Simulation summary

| Formula | Case | Theory | q<sub>Hirshfeld</sub>(Sc) [e] | Minimum Hirshfeld charge on a single Cl atom [e] | Maximum Hirshfeld atomic charge q<sub>max</sub>(Cl) [e] | Hirshfeld spin on Sc | Lowest spin population on an individual chlorine atom from Hirshfeld analysis | Maximum Hirshfeld net spin (α − β) at any one chlorine centre |
|---|---|---|---|---|---|---|---|---|
| gaseous Sc(SiH3)Cl2⁺ | doublet, rearranged, cation of: dichloro(silyl)scandium | ωB97X-D3(BJ) | 0.72 | -0.20 | 0.06 | 0.91 | 0.01 | 0.03 |